Compound & Space group & Case & Method & Remark & Result \\
\hline
Rb2HfCl4Br2 & I4/m & - & HSE & - & computed VBM–CBM gap 5.1 eV \\
Au2Ca2AsP & P3m1, No. 156 & +5.4% [0001]/[11-20] shear strain & GGA-PBEsol & without LO-TO splitting & highest-frequency Γ mode without LO–TO splitting 228 cm⁻¹ \\
GaAl5N4P2 & P3m1 & at 1.5 GPa & r²SCAN & - & volume change -1.006 % \\
ScCdCuS3 & Cm, No. 8 & - & SevenNet-l3i5 (machine-learned potential) & without LO-TO splitting & highest-frequency Γ mode without LO–TO splitting 325 cm⁻¹ \\
Zn4SSe3 & Cm, No. 8 & -1% (001) biaxial strain & Stillinger-Weber (force field) & - & volume per atom 22 A^3/atom \\
ZnCaBaCs2Se4 & Cm, No. 8 & - & r²SCAN+D3(BJ) & - & relative permittivity ε_r (electronic contribution, averaged over directions) 4.113; static refractive index n(0) averaged over directions 2.028 \\
Sn4Fe2Ir2CaSr & C222, No. 21 & - & HSE & not the ground state & volume per atom 22 A^3/atom \\
LaKO2 & R-3m, No. 166 & at 7.5 GPa & GGA-PBEsol & without LO-TO splitting & highest-frequency Γ mode without LO–TO splitting 443 cm⁻¹ \\
Zr3HfC & Pm-3m, No. 221 & - & GGA-PBEsol & - & lowest Γ-point phonon frequency excluding acoustic modes (imaginary reported as negative) 134.1 cm⁻¹ \\
Sc2CF2 & P-3m1, No. 164 & - & LDA & - & lowest Γ-point phonon frequency excluding acoustic modes (imaginary reported as negative) 196.0 cm⁻¹ \\
SrZn5 & P6/mmm & - & AM05 & - & ΔH_f -0.2 eV/atom \\
SrZrP2O8 & C2/m & - & r²SCAN & - & volume per atom 14 A^3/atom \\
Na2InAlSe4 & I-4 & on the lattice of Ag2InAlSe4 & DD-RSH-CAM & - & computed min. direct gap 4.094 eV \\
CoMo3 & Pm-3n, No. 223 & with the lattice vectors of Mo3Al & r²SCAN & - & net spin moment 0.6 μ_B/atom \\
Pd2AgB & R3m & - & HISS & - & electronic DOS in a window of about ±0.2 eV centered on the Fermi energy 0.199 states/eV per atom; mean Fermi speed 8.937 10⁵ m/s \\
Sn4Se3S & Cm, No. 8 & - & r²SCAN & - & volume per atom 33 A^3/atom \\
Ag6SrF8 & R-3, No. 148 & - & r²SCAN & doubtful: it relaxed to a cell whose proportions differ from the given one's by over 8% & θ_D^el 139.1 K \\
RuTiSr2O6 & I4/m, No. 87 & at 5 GPa & r²SCAN & - & volume per atom 12 A^3/atom \\
CoNi5 & P-62m & on the lattice of CoPd5 & r²SCAN & - & electronic DOS in a window of about ±0.2 eV centered on the Fermi energy 1.454 states/eV per atom; spin polarisation of the electronic states near the Fermi level -78.19 %; largest local magnetic moment (spin contribution) 2.266 μB \\
BaZn3Si & R3m & - & PET-MAD-S 1.6 (machine-learned potential) & - & volume per atom 23 A^3/atom \\
PdNi3Fe2 & P4/mmm, No. 123 & - & EAM (force field) & doubtful: it relaxed to a cell whose proportions differ from the given one's by over 8% & modulus of rigidity (Hill average) 31.69 GPa; VRH-averaged elastic modulus E 88.39 GPa; C11 189.9 GPa; C12 90.01 GPa; C13 139.0 GPa; C33 139.8 GPa \\
ZnMg4S5 & R3m, No. 160 & - & SevenNet-l3i5 (machine-learned potential) & - & volume per atom 23 A^3/atom \\
Hg2Zn2SSe3 & P3m1, No. 156 & - & GGA-PBEsol & - & modulus of rigidity (Hill average) 19.55 GPa; VRH-averaged elastic modulus E 52.79 GPa; C11 82.01 GPa; C12 46.80 GPa; C13 40.88 GPa; C33 110.0 GPa \\
Ni3Ti5 & P4/mmm, No. 123 & - & GGA-PBEsol & - & C33 175.2 GPa; C44 73.10 GPa; Poisson's ratio from the Hill-averaged bulk and shear moduli 0.357; polycrystalline longitudinal sound velocity 5.956 km s⁻¹; aggregate shear-wave velocity V_S 2.809 km s⁻¹; θ_D^el 391.3 K \\